- Co2 Eu1 Ga3 in Cmcm, #63: r²SCAN Im ε_inter at ħω = 0.5 eV 45, Im ε_inter at ħω = 0.75 eV 37, Im ε_inter at ħω = 1 eV 32, Im ε_inter at ħω = 1.25 eV 24, Im ε_inter at ħω = 1.5 eV 24, Im ε_inter at ħω = 2 eV 20
- Ti8Nb in I4/mmm: r²SCAN Im ε_inter at ħω = 0.5 eV 46, Im ε_inter at ħω = 0.75 eV 34, Im ε_inter at ħω = 1 eV 33, Im ε_inter at ħω = 1.25 eV 35, Im ε_inter at ħω = 1.5 eV 25, Im ε_inter at ħω = 2 eV 18
- In2 Sc1 Zn1 in Cmcm, #63: r²SCAN Im ε_inter at ħω = 3 eV 16, Im ε_inter at ħω = 5 eV 7.3
- Ba2Au6SnSi in R-3m: r²SCAN Im ε_inter at ħω = 3 eV 7.4, Im ε_inter at ħω = 5 eV 4.6